First-principles data

RPBE run on BaSrTi2O6 (space group P4mm) finished: computed largest energy gap near the Fermi level = 1.823 eV, computed E_LUMO − E_HOMO = 1.823 eV; vs expt.: Ba0.5Sr0.5TiO3 (alloy, Pm-3m): optical gap 3.2 eV (film, spin-coated at 8000 rpm on Si(100), annealed 850 C, reflectance Tauc plot)
HSE06 run on CaZnF4 (space group C2/c), neutral Cu in an interstitial position, periodic cell with 24 atoms (remark: doubtful) finished: computed largest energy gap near the Fermi level = 1.838 eV